transition-state theory on ωB97M-V//r²SCAN+rVV10 predicts that the reaction C8H18O3P* + H2O → OctPO3H2 + OH* at a full inhibitor layer of octylphosphonic acid (bound by OctPO3H2 + OH* → PC8H17O3* + H* + H2O; 5.0 per nm²) on amorphous HfO2 with 6.7 OH/nm² (cell footprint 1.19 nm², gas pressure set to 10 Pa) (remark: r2SCAN+rVV10 missed its lab check on layers' densities and losses; a higher saddle may lie on the way; an unconfirmed saddle; one patch of a glass that a learned potential made; other bonds change too; the top comes before the co-reactant splits; with estimated vibrations) has a Arrhenius activation energy of the reaction from the adsorbed state (250 °C) of 1.10 eV, a log10 of the rate constant of the reaction from the adsorbed state in s⁻¹ (250 °C) of 4.4, a log10 of the reverse rate constant in s⁻¹ (250 °C) of 11.7 and a log10 of the reaction probability per collision (250 °C) of -12.2. rev-vdW-DF2//r²SCAN+rVV10 predicts that the reaction Mo(CO)6 → Mo(CO)5* + CO* at a full inhibitor layer of butanethiol (bound by BuSH → C4H9S* + ½ H2; 5.6 per nm²), less one molecule per cell, on bare TiN(100) slab (A = 1.78 nm² per cell) (remark: not checked against measurements; a structure isn't fully relaxed; from a constrained structure, not a true saddle; the reference layer relaxed to a lower form) has a transition-state energy (relative to the separated reactants) of 2.55 eV, an activation barrier (from the adsorbed state) of 2.86 eV and a shift of the transition-state energy by the inhibitor (inhibited less uninhibited surface, each at its best site) of 3.12 eV.